Computed values

compound	symmetry	case	theory	remark	result	experiment
Cd2OSe (100)	Cmc21, orthorhombic	thickness t = 5.6 Å	HSE06	-	electron affinity χ 4.14 eV	-
Mg2SeI2	-	two-dimensional (2D) nanosheet	HSE12s	-	electron affinity χ 3.39 eV	-
Mg2STe	I-42d	-	PBEsol	-	volume 27.4 A^3/atom	-
LN-type ZnSnO3	-	Ru_Sn center, substitution level 1/8	PBEsol	-	computed widest gap in the density of states around E_F 0.622 eV; computed E_gap (HOMO-LUMO) 0.000 eV	undoped ZnSnO3 (R3c): band gap = 3.4 eV
Ca5Al4	C2/m, monoclinic	Va_Ca^0 center (7-fold site), 36-atom simulation cell	HISS	-	near-Fermi-level density of states (DOS, window half-width ≈ 0.4 eV) 0.540 states/eV per atom	-
Pd8Au3	C2/m	-	r2SCAN	-	volume 15.6 A^3/atom	-
Mg3In2SnO8	Cm	neutral Mg-on-In antisite (site 1 of 2), 28-atom cell	optB86b-vdW	-	total magnetic moment per cell 0.999 μB; highest spin moment of any atom 0.147 μB	-
ordered Hf0.5Ti0.5NiCuIn	P-4m2, tetragonal	Ti_Hf^0 center, 32 atoms per supercell, pure elements as reference	PET-OMat-S (machine-learned potential)	-	defect formation energy 0.25 eV	-
Pd2In3	P-3m1, trigonal	Cd_In center (6-fold site), substitution level 1/18	r2SCAN+SOC	doubtful: it includes the strain energy of another functional's geometry	substitution energy 0.22 eV	-
NbO	Pm-3m, cubic	Er_Nb center, substitution level 1/12	PBEsol	doubtful	substitution energy -0.37 eV	-
Ca5Ga2Al	Fmmm	neutral Ca vacancy (8-fold site), 32-atom cell, from the pure elements	HSE06	doubtful: it includes the strain energy of another functional's geometry	defect formation energy 2.15 eV	-
RhBi2 (010)	P-1, triclinic	thickness t = 12.8 Å	PET-OMat-S (machine-learned potential)	-	γ_surf 0.55 J/m²	-
CaPdAuAl2	Fmm2, orthorhombic	-	r2SCAN	-	bulk modulus K 87 GPa	-
ordered WSe0.5Te1.5	P-6m2, hexagonal	vanadium substitutional on tungsten (site 1 of 3), substitution level 1/12	r2SCAN+rVV10	-	lattice parameter a 3.481 Å; c-axis length 27.75 Å; average nearest-neighbor distance at the 6-coordinate dopant site 2.538 Å; change in average atomic volume -0.251 %	-
ordered W0.75Mo0.25C (11-20)	P-6m2, hexagonal	thickness t = 5.8 Å	r2SCAN+SOC	-	WF 4.60 eV	-
Ti5Zn4Al (110)	P4/mmm, tetragonal	thickness t = 4.0 Å	PBEsol	-	γ_surf 1.81 J/m²	-
In5GaTeSe5	Cm, monoclinic	two-dimensional (2D) nanosheet, 2 monolayers	HSE06+D3	doubtful	electron affinity χ 4.17 eV	-
ScAs	-	(001) thin film, ~14 Å thick, outermost Sc replaced by Lu	WC	-	near-Fermi-level density of states (DOS, window half-width ≈ 0.2 eV) 0.138 states/eV per atom	-
Al2Ga4P5As	P1	-	PBEsol	-	bulk modulus K 83 GPa	-
Zn3NiO4	Cmmm	-	HSE06	not the ground state	magnetic moment 0.25 μB/atom	-
Be2PN3	Cmc21, orthorhombic	As_N center (next to 3 Be and 1 P), substitution level 1/18	PET-OMat-S (machine-learned potential)	doubtful: the cell isn't fully relaxed	substitution energy 6.32 eV	-
Cs2RuF2IBr3	Fmm2, orthorhombic	-	optB88-vdW	-	computed VBM–CBM gap 0.33 eV	-
ordered LaHf0.5Zr0.5Pt (001)	Ibam, orthorhombic	thickness t = 7.0 Å	r2SCAN+SOC	doubtful: it includes the strain energy of another functional's geometry	γ_surf 1.42 J/m²	-
TlNiGaF6	P312, trigonal	Va_F^0 center, 27-atom simulation cell	r2SCAN	-	computed widest gap in the density of states around E_F 1.640 eV; computed E_gap (HOMO-LUMO) 1.640 eV	-
KMoPO5Cl	P4/nmm, tetragonal	Se_P center, substitution level 1/4	PBEsol	-	computed widest gap in the density of states around E_F 1.664 eV; computed E_gap (HOMO-LUMO) 0.451 eV	-
Sc4AsSe4	I4/m, tetragonal	-	PBEsol	-	bulk modulus K 68 GPa	-
CoNi4	R-3m, rhombohedral	-	MEAM (force field)	-	bulk modulus K 201 GPa	-
Y6N5F	-	(010) film, about 10 Å thick ({110} on the underlying cubic axes), with In for the outermost Y	PBEsol	-	⟨d_NN⟩ 2.304 Å; out-of-plane distance between the outermost atoms 8.935 Å; shortest interatomic distance between a substituted site and the remainder of the film 2.443 Å	-
Mo3Al8	C2/m	(100) surface, 4.5 Å film	PBEsol	-	WF 4.07 eV	-
PdAg8	I4/mmm	-	HISS	-	computed VBM–CBM gap 0.00 eV	-
HfTiCu3	P4/nmm, tetragonal	Ta_Hf center, substitution level 1/8	r2SCAN+SOC	doubtful: it includes the strain energy of another functional's geometry	substitution energy 0.78 eV	-
Ba10Sr5O13Br2	P1, triclinic	well-separated dopants	PBEsol	-	pair interaction energy (negative = attractive) 0.186 eV	-